Within LAK on r2SCAN geometries, an O atom (bonded to 1 In, 1 Ga and 1 Zn; to 2 In, 1 Ga and 1 Zn without the defect; 3.02 Å from the defect) at an O vacancy holding one H (charge +1; as H on metal; the missing O was bonded to 1 In and 3 Zn; nearest metals Zn at 1.9 Å, Zn at 2.3 Å, In at 2.6 Å, Zn at 2.9 Å and Ga at 3.2 Å) in a-InGaZnO4 model prepared by cooling at 270 K/ps (remark: such values missed their lab check; a learned potential made the glass; includes a lasting rearrangement of the glass) is found to have a nuclear quadrupole coupling constant C_Q of ¹⁷O of 2.71 MHz. An O atom (bonded to 3 In and 1 Ga at 2.05 to 2.16 Å) in a-InGaZnO (In:Ga:Zn = 2:1:2) (defect-free, quenched sample 4) was studied in HSE06 on r2SCAN geometries (remark: such values missed their lab check; a learned potential made the glass), where its nuclear quadrupole coupling constant C_Q of ¹⁷O equals -2.74 MHz. Within r²SCAN, an O atom (bonded to 2 In, 1 Ga and 1 Zn; to 2 In and 1 Ga without the defect; 3.02 Å from the defect) at interstitial H (charge +1; as a hydroxyl; nearest metals Zn at 2.3 Å, Zn at 2.3 Å, In at 2.6 Å, Ga at 2.8 Å and In at 3.0 Å) in amorphous In-Ga-Zn oxide (In:Ga:Zn = 2:1:1) (remark: such values missed their lab check; a learned potential made the glass) is found to have a nuclear quadrupole coupling constant C_Q of ¹⁷O of 3.25 MHz and a η_Q of 0.23. Within HSE06 on r2SCAN geometries, an O atom (bonded to 1 Ga and 2 Zn at 1.81 to 1.90 Å) in a-InGaZnO (In:Ga:Zn = 3:1:2) (defect-free, quenched sample 7) (remark: such values missed their lab check; a learned potential made the glass) is found to have a nuclear quadrupole coupling constant C_Q of ¹⁷O of 5.38 MHz.